{"compound": "NiFe2Br8 (nickel iron bromide)", "space_group": "C2/m", "method": "r2SCAN+U+rVV10", "number of 3d electrons per nickel atom in filled states": 8.3, "centre of gravity of the occupied Ni 3d states with respect to the top of the valence band [eV]": -3.44, "number of 3d electrons per iron atom in filled states": 5.9, "centre of gravity of the occupied Fe 3d states with respect to the top of the valence band [eV]": -5.43, "number of 4p electrons per bromine atom in filled states": 5.4, "centre of gravity of the occupied Br 4p states with respect to the top of the valence band [eV]": -1.60}
{"compound": "MgCrO4·5H2O", "space_group": "P-1", "method": "r2SCAN+rVV10", "number of 3d electrons per chromium atom in filled states": 3.9, "centre of gravity of the occupied Cr 3d states with respect to the top of the valence band [eV]": -3.28, "number of 2p electrons per oxygen atom in filled states": 4.9, "centre of gravity of the occupied O 2p states with respect to the top of the valence band [eV]": -2.52, "number of 1s electrons per hydrogen atom in filled states": 0.3, "centre of gravity of the occupied H 1s states with respect to the top of the valence band [eV]": -6.33}
{"compound": "intermetallic Ti2Pd2Sn", "space_group": "R-3m", "method": "DFT (r2SCAN)", "number of 3d electrons per titanium atom in filled states": 2.8, "Ti 3d-band center vs. E_F (occupied states) [eV]": -1.81, "number of 4d electrons per palladium atom in filled states": 9.3, "Pd 4d-band center vs. E_F (occupied states) [eV]": -3.64, "number of 5s electrons per tin atom in filled states": 1.3, "Sn 5s-band center vs. E_F (occupied states) [eV]": -8.38}
{"compound": "AlSnBrCl4", "space_group": "C2/m", "method": "r2SCAN+rVV10", "number of 3p electrons per aluminum atom in filled states": 1.4, "number of 5s electrons per tin atom in filled states": 1.9, "centre of gravity of the occupied Sn 5s states with respect to the top of the valence band [eV]": -4.47, "number of 5p electrons per tin atom in filled states": 1.4, "number of 4p electrons per bromine atom in filled states": 5.3, "centre of gravity of the occupied Br 4p states with respect to the top of the valence band [eV]": -1.72}
{"compound": "In3ZrS6", "space_group": "P21/m", "method": "DFT (r2SCAN)", "number of 5s electrons per indium atom in filled states": 1.0, "In 5s-band center vs. E_F (occupied states) [eV]": -5.97, "number of 5p electrons per indium atom in filled states": 1.5, "number of 4d electrons per zirconium atom in filled states": 2.6, "number of 3p electrons per sulfur atom in filled states": 4.6, "S 3p-band center vs. E_F (occupied states) [eV]": -2.43}
{"compound": "Ra2SrRuO6 (radium strontium ruthenium oxide)", "space_group": "Fm-3m", "method": "DFT (r2SCAN)", "number of 4d electrons per ruthenium atom in filled states": 5.4, "Ru 4d-band center vs. E_F (occupied states) [eV]": -4.77, "number of 2p electrons per oxygen atom in filled states": 5.1, "O 2p-band center vs. E_F (occupied states) [eV]": -2.42}
{"compound": "ZrTi2Ni2Pd2As4", "space_group": "Pm", "method": "DFT (r2SCAN)", "number of 4d electrons per palladium atom in filled states": 9.2, "Pd 4d-band center vs. E_F (occupied states) [eV]": -3.72, "number of 4s electrons per arsenic atom in filled states": 1.6, "As 4s-band center vs. E_F (occupied states) [eV]": -12.23, "number of 4p electrons per arsenic atom in filled states": 3.8, "As 4p-band center vs. E_F (occupied states) [eV]": -4.34}
{"compound": "CsPtS2 (cesium platinum sulfide)", "space_group": "Cmcm", "method": "r2SCAN+rVV10", "number of 5p electrons per cesium atom in filled states": 6.0, "centre of gravity of the occupied Cs 5p states with respect to the top of the valence band [eV]": -8.17, "number of 5d electrons per platinum atom in filled states": 8.4, "centre of gravity of the occupied Pt 5d states with respect to the top of the valence band [eV]": -3.02, "number of 3p electrons per sulfur atom in filled states": 4.7, "centre of gravity of the occupied S 3p states with respect to the top of the valence band [eV]": -2.68}